DFT results

At the HSE06 level, Li2CaSiO4 in I-42m (temperature: 300) shows a lattice contribution to the thermal conductivity at 300 K, maximum over all directions (Boltzmann transport, HSE06) of 7.40 W/m·K, a directionally averaged lattice thermal conductivity κL of the isotopically pure crystal at 300 K from the HSE06 phonon BTE of 6.63 W/m·K, a relative weight of the four-phonon channel in the scattering of phonons that carry heat, from HSE06-based Boltzmann transport at 300 K of 13.3 %, a phonon mean free path at 50% cumulative lattice thermal conductivity at 300 K (BTE, HSE06) of 18.5 nm, an aa component of the lattice thermal conductivity tensor at 300 K (phonon Boltzmann equation, DFT-HSE06) of 7.40 W/m·K and a BTE-calculated LTC along the b axis at 300 K using HSE06 of 7.40 W/m·K.

According to HSE06, Cs2LiLa(BO3)2 in Pbcm, orthorhombic has a lattice contribution to the thermal conductivity at 300 K, maximum over all directions (Boltzmann transport, HSE06) of 1.02 W/m·K.

At the HSE06 level, ScInS3 in Fddd, orthorhombic (temperature: 300) shows a lattice contribution to the thermal conductivity at 300 K, maximum over all directions (Boltzmann transport, HSE06) of 1.48 W/m·K, a directionally averaged lattice thermal conductivity κL of the isotopically pure crystal at 300 K from the HSE06 phonon BTE of 1.25 W/m·K, a relative weight of the four-phonon channel in the scattering of phonons that carry heat, from HSE06-based Boltzmann transport at 300 K of 16.1 %, a phonon mean free path at 50% cumulative lattice thermal conductivity at 300 K (BTE, HSE06) of 14.8 nm, an aa component of the lattice thermal conductivity tensor at 300 K (phonon Boltzmann equation, DFT-HSE06) of 1.48 W/m·K and a BTE-calculated LTC along the b axis at 300 K using HSE06 of 1.01 W/m·K.

At the HSE06 level, calcite-type ScBO3 in R-3c, rhombohedral shows a lattice contribution to the thermal conductivity at 300 K, maximum over all directions (Boltzmann transport, HSE06) of 18.81 W/m·K.

At the HSE06 level, rock-salt CaPo shows a lattice contribution to the thermal conductivity at 300 K, maximum over all directions (Boltzmann transport, HSE06) of 7.53 W/m·K.

At the HSE06 level, Cd4ZnTe5 in I-4, tetragonal (temperature: 300, grain: 20) shows a lattice contribution to the thermal conductivity at 300 K, maximum over all directions (Boltzmann transport, HSE06) of 5.25 W/m·K, a directionally averaged lattice thermal conductivity κL of the isotopically pure crystal at 300 K from the HSE06 phonon BTE of 5.19 W/m·K, a relative weight of the four-phonon channel in the scattering of phonons that carry heat, from HSE06-based Boltzmann transport at 300 K of 17.9 %, a phonon mean free path at 50% cumulative lattice thermal conductivity at 300 K (BTE, HSE06) of 211.9 nm, an aa component of the lattice thermal conductivity tensor at 300 K (phonon Boltzmann equation, DFT-HSE06) of 5.25 W/m·K and a BTE-calculated LTC along the b axis at 300 K using HSE06 of 5.25 W/m·K.

At the HSE06 level, AgZn2AlS4 in I-42m, tetragonal shows a lattice contribution to the thermal conductivity at 300 K, maximum over all directions (Boltzmann transport, HSE06) of 5.61 W/m·K.

According to HSE06, Mg2ZnO3 in Immm, orthorhombic (temperature: 300) has a lattice contribution to the thermal conductivity at 300 K, maximum over all directions (Boltzmann transport, HSE06) of 18.81 W/m·K, a directionally averaged lattice thermal conductivity κL of the isotopically pure crystal at 300 K from the HSE06 phonon BTE of 17.08 W/m·K, a relative weight of the four-phonon channel in the scattering of phonons that carry heat, from HSE06-based Boltzmann transport at 300 K of 9.7 %, a phonon mean free path at 50% cumulative lattice thermal conductivity at 300 K (BTE, HSE06) of 195.7 nm, an aa component of the lattice thermal conductivity tensor at 300 K (phonon Boltzmann equation, DFT-HSE06) of 18.81 W/m·K and a BTE-calculated LTC along the b axis at 300 K using HSE06 of 15.15 W/m·K.